PtSnO4 (No. 109)
functional: r2SCAN
remark: signs depend on the cell's orientation
d15: -0.6 pC/N
d31: 0.3 pC/N
d33: -0.5 pC/N

SbO(AsO4) (No. 19)
functional: r2SCAN
remark: signs depend on the cell's orientation
d14: 1.8 pC/N
d25: -0.2 pC/N
d36: 0.9 pC/N

NaYMgWO6 (No. 4)
functional: r2SCAN
remark: signs depend on the cell's orientation
d14: -0.1 pC/N
d16: 4.8 pC/N
d21: 1.9 pC/N
d22: 0.7 pC/N
d23: 0.9 pC/N
d25: -2.2 pC/N

BeZnGe2As4 (No. 82)
functional: r2SCAN
remark: signs depend on the cell's orientation
d14: -2.0 pC/N
d15: 0.4 pC/N
d31: 0.4 pC/N
d36: -2.3 pC/N

Ta2FePtSn2 (No. 122)
functional: r2SCAN
remark: signs depend on the cell's orientation
d14: 14.1 pC/N
d36: 20.2 pC/N

HgBeS2 (No. 122)
functional: r2SCAN
remark: signs depend on the cell's orientation
d14: 8.1 pC/N
d36: 2.0 pC/N

BeAl2SiN4 (No. 121)
functional: r2SCAN
remark: signs depend on the cell's orientation
d14: -1.0 pC/N
d36: -0.8 pC/N

AgZnGaTe3 (No. 8)
functional: r2SCAN+rVV10 and r2SCAN
remark: signs depend on the cell's orientation
d31: 0.3 pC/N
d32: 0.5 pC/N
d33: -0.1 pC/N
d35: 0.2 pC/N

Mg2CdZnO4 (I-42m)
functional: r2SCAN
remark: signs depend on the cell's orientation
d14: -12.2 pC/N
d36: -13.9 pC/N

Sr3B6O11F2 (No. 4)
functional: r2SCAN
remark: signs depend on the cell's orientation
d34: -2.6 pC/N
d36: 1.1 pC/N

Na2PdS2 (No. 36)
functional: r2SCAN
remark: signs depend on the cell's orientation
d15: -11.5 pC/N
d24: -4.0 pC/N
d31: 0.3 pC/N
d32: 2.9 pC/N
d33: -3.1 pC/N

AgGaSnS4 (I-4)
functional: r2SCAN+rVV10 and r2SCAN
remark: signs depend on the cell's orientation
d14: -10.2 pC/N
d15: -1.3 pC/N
d31: 1.8 pC/N
d36: -12.9 pC/N